Simulation summary

Formula; System; Theory; Remark; Shortest bond from adsorbate As to surface Ru [Å]
AsH3 over Ru(0001) partly covered by a (2×2) O adlayer of one-quarter monolayer in hcp threefold hollows; associative (non-dissociative) adsorption at 0.99 nm⁻²; vdW-DF2; at best metastable, as a reacted form is lower in r2SCAN+rVV10; 2.58